Computed values

Crystal, Symmetry, System, Functional, Remark, Result
Os₂Al₃, No. 139, "freestanding [100]-oriented nanowire, 0.47 nm in diameter,, 4 atoms per repeat, as Al2Os2", PBEsol on rescaled r2SCAN geometries, the relaxation wasn't fully converged, max. site magnetic moment 0.58 μB; lowest site magnetic moment (largest moment taken as positive) -0.02 μB; summed site magnetic moments Σm_i per 4-atom cell 1.12 μB
InAs, No. 216, "cleavage fracture on (111) planes, cut between atomic planes 2.65 Å apart, with In outermost on one side and As on the other", DFT (r2SCAN), -, largest site magnetic moment with the two halves pulled rigidly apart by 1.9 Å 0.20 μB; largest site magnetic moment with the two halves pulled rigidly apart by 2.6 Å 0.26 μB; largest site magnetic moment with the two halves pulled rigidly apart by 3.6 Å 0.28 μB
Ta₂N, No. 164, "freestanding [21̄1̄0]-oriented nanowire, 0.58 nm in diameter,, 6 atoms per repeat, as Ta4N2", RPBE on rescaled r2SCAN geometries, -, max. site magnetic moment 0.56 μB; lowest site magnetic moment (largest moment taken as positive) 0.00 μB; summed site magnetic moments Σm_i per 6-atom cell 1.24 μB
Al₃Hf, No. 139, "freestanding [100]-oriented nanowire, 0.62 nm in diameter,, D022 structure, 7 atoms per repeat, as Al5Hf2", DFT (r2SCAN), "magnetic here, unlike the bulk, perhaps spuriously; another spin state competes", max. site magnetic moment 0.08 μB; lowest site magnetic moment (largest moment taken as positive) -0.01 μB; summed site magnetic moments Σm_i per 7-atom cell 0.19 μB
Ru, No. 194, "free-standing (112̄0) nanofilm (thickness 0.68 nm), 5 atomic layers, with 5 N atoms/nm² adsorbed in an ordered layer on the top face", PBEsol on rescaled r2SCAN geometries, functionals differ widely on its moments, max. site magnetic moment 0.00 μB
VSi₂, No. 180, "free-standing (101̄0) nanofilm (thickness 1.13 nm), 17 atomic layers, both faces Si-terminated and cut 0.64 Å above the next Si layer", DFT (r2SCAN), "magnetic here, unlike the bulk, perhaps spuriously; functionals differ widely on its moments", max. site magnetic moment 0.45 μB; lowest site magnetic moment (largest moment taken as positive) -0.02 μB; summed site magnetic moments Σm_i per 26-atom cell 2.36 μB
Cu, No. 225, "(100) cleavage through a layer of substitutional Cr on Cu sites, 3.92 Cr per nm² or 1 per 4 primitive cells of the plane, neutral cell, cut between atomic planes 1.79 Å apart", DFT (r2SCAN), -, largest site magnetic moment with the two halves pulled rigidly apart by 0.25 Å 3.29 μB; largest site magnetic moment with the two halves pulled rigidly apart by 0.45 Å 3.34 μB; largest site magnetic moment with the two halves pulled rigidly apart by 0.58 Å 3.37 μB; largest site magnetic moment with the two halves pulled rigidly apart by 0.65 Å 3.38 μB; largest site magnetic moment with the two halves pulled rigidly apart by 0.9 Å 3.42 μB; largest site magnetic moment with the two halves pulled rigidly apart by 1.4 Å 3.46 μB
Al₂Sc, No. 227, "free-standing (110) nanofilm (thickness 0.62 nm), 5 atomic layers, both faces Al-terminated", PBEsol on rescaled r2SCAN geometries, functionals differ widely on its moments, max. site magnetic moment 0.00 μB
ScAl, No. 221, "freestanding [100]-oriented nanowire, 1.52 nm in diameter,, 32 atoms per repeat, as Al16Sc16", DFT (r2SCAN), "magnetic here, unlike the bulk, perhaps spuriously", max. site magnetic moment 0.23 μB; lowest site magnetic moment (largest moment taken as positive) -0.02 μB; summed site magnetic moments Σm_i per 32-atom cell 0.84 μB
Rh, No. 225, "cleavage fracture on (311) planes, cut between atomic planes 1.15 Å apart", DFT (r2SCAN), r2SCAN probably overstates the clean faces' magnetism, "largest site magnetic moment with the two halves pulled rigidly apart by 1.4 Å 0.46 μB; largest site magnetic moment with the two halves pulled rigidly apart by 1.9 Å 0.62 μB; largest site magnetic moment with the two halves pulled rigidly apart by 2.6 Å 0.70 μB; largest site magnetic moment with the two halves pulled rigidly apart by 3.6 Å 0.71 μB; max. atomic magnetic moment (rigid cleavage, fully separated) 0.70 μB"
Ag, No. 225, "free-standing (111) nanofilm (thickness 1.19 nm), 5 atomic layers, with 6.9 O atoms/nm² adsorbed in an ordered layer on the top face", DFT (r2SCAN), "magnetic here, unlike the bulk, perhaps spuriously", max. site magnetic moment 0.40 μB; lowest site magnetic moment (largest moment taken as positive) 0.00 μB; summed site magnetic moments Σm_i per 11-atom cell 0.53 μB
CoSi, No. 198, "free-standing (100) nanofilm (thickness 1.75 nm), 32 atomic layers, both faces Co/Si-terminated and cut 0.87 Å above the next Co/Si layer, with 5.2 F atoms/nm² adsorbed in an ordered layer on the top face", RPBE on rescaled r2SCAN geometries, functionals differ widely on its moments, max. site magnetic moment 0.27 μB; lowest site magnetic moment (largest moment taken as positive) -0.02 μB; summed site magnetic moments Σm_i per 33-atom cell 1.10 μB